With r2SCAN, we obtain for monoclinic yttrium sesquioxide (space group P21/m, No. 11) (+1.5% biaxial strain parallel to (010)) an effective mass of electrons of 0.99 m_0.